At the DFT (PBEsol) level, the Hf_Ti defect (site 2 of 3) in titanium tantalum aluminum carbide Ti3TaAl2C2 (space group #156) (1 in every 12 substituted) shows a substitutional energy of 0.3 eV.

At the r²SCAN+rVV10 level, the Fe_V defect (site 2 of 2) in V4AuC2S (space group #187) (1 in every 16 substituted) shows a substitutional energy of 2.1 eV.

According to DFT (PBEsol), the Be_Cd defect in zinc-blende CdS (1 in every 16 substituted) has a substitutional energy of -0.5 eV.

At the PET-OMat-S (machine-learned potential) level, the Lu_In defect in delafossite AgInO2 (space group #166) (1 in every 7 substituted) shows a substitutional energy of -5.0 eV.

According to r2SCAN meta-GGA, the Ru_Fe defect in scandium iron cobalt antimonide ScFeCo2Sb2 (space group #31) (1 in every 4 substituted) has a substitutional energy of 0.0 eV.

According to PET-OMAD-S+D3(BJ) (machine-learned potential), the Pb_Sn defect in ZnSnAsSb (space group #9) (1 in every 8 substituted) has a substitutional energy of 0.7 eV.

At the HSE06 hybrid DFT level, the Hg_Al defect in aluminum niobium oxide AlNbO4 (space group #109) (1 in every 6 substituted) (remark: doubtful: a missing or small moment may come from starting with too little spin, or none) shows a substitutional energy of 10.0 eV.

According to DFT (PBEsol), the Ga_Ge defect in BaAg2GeSe4 (space group #23) (1 in every 4 substituted) has a substitutional energy of -0.7 eV.

At the DFT (PBEsol) level, Na substituting for Al (11-fold site) in Cu2Al3 (space group P-3m1) (1 in 27) (remark: doubtful) shows a substitutional energy of 0.9 eV.

According to HSE06 hybrid DFT, the Ru_Zn defect in gahnite (ZnAl2O4) (1 in every 4 substituted) has a substitutional energy of 4.5 eV.

At the r2SCAN meta-GGA level, the Br_B defect in hexagonal MgB2 (1 in every 48 substituted) shows a substitutional energy of 3.1 eV.

According to HSE06 hybrid DFT, Sn substituting for Ga (12-fold site) in IrGa2 (space group P-62m) (1 in 18) has a substitutional energy of 1.1 eV.

According to DFT (PBEsol), the W_Nb defect in Rb2NbSeCl5 (space group #107) (1 in every 4 substituted) has a substitutional energy of 2.3 eV.

At the HSE06 hybrid DFT level, the Co_Cu defect in Ca-Mg-Cu compound CaMg2Cu2 (space group #139) (1 in every 10 substituted) (remark: doubtful: it includes the strain energy of another functional's geometry) shows a substitutional energy of 1.7 eV.

According to MACE-MPA-0+D3(BJ) (machine-learned potential), Sn substituting for In (4-fold site) in In2Te3 (space group P1) (1 in 14) has a substitutional energy of 0.1 eV.

According to BEEF-vdW, the In_Zn defect (site 3 of 3) in ordered Mg0.25Zn0.75Cu (space group #123) (1 in every 12 substituted) (remark: doubtful: it includes the strain energy of another functional's geometry) has a substitutional energy of 0.5 eV.